Q: What does HSE06 hybrid DFT give for NiTeBr [R3m, rhombohedral] (same cell size and shape as RhTeBr)?
A: The magnetic moment per atom is 0.33 Bohr magnetons per atom.

Q: What does optB88-vdW give for MnGaGe [P4/nmm]?
A: The magnetic moment per atom is 0.56 Bohr magnetons per atom.
Measurements on it find a saturation moment per atom of 0.553 μB (Cu2Sb type).